DFT results

Compound	Symmetry	Method	Result
Y2MnPdO6	P21/c	r²SCAN+U	fully spin-polarised energy range at the top of the valence band 1.17 eV; spin splitting between the conduction band edges 0.29 eV
La2AgGeSe5	Cmc21	r²SCAN+rVV10	plasma energy 2.12 eV; square root of the mean-square Fermi velocity 8.98 ×10⁵ m/s; resistivity–mean free path product (ρλ) 99.3 ×10⁻¹⁶ Ω m²; minimum plasma energy ħω_p 0.10 eV; plasma frequency along the direction where it is highest 3.65 eV; ρλ along the most favorable axis 33.3 ×10⁻¹⁶ Ω m²
Cu3Ag	C2/m	r²SCAN	reflectivity (450 nm) 59 %; reflectivity (550 nm) 67 %; reflectivity (633 nm) 75 %; reflectivity (650 nm) 77 %
SrPbHgO2Cl2	Cm	r²SCAN	volume 22.1 Å³/atom